Simulation summary

formula & symmetry & case & method & remark & [010] migration barrier ΔE_mig without zero-point vibrational energy (ZPVE) [eV] & Em along [010] (incl. r2SCAN ZPE) [eV] \\
\hline
molybdenum mononitride (MoN) & Pnma & diffusion of interstitial Ar, in its equilibrium configuration Ar kicks out a host N atom and occupies its site & r2SCAN+rVV10 on rescaled r2SCAN geometries & not checked against measurements; the small cell strains the interstitial, raising its energy; the barrier along one axis is at rougher settings; one hop wasn't confirmed by a DFT saddle, so a barrier may be higher & 2.28 & 2.28 \\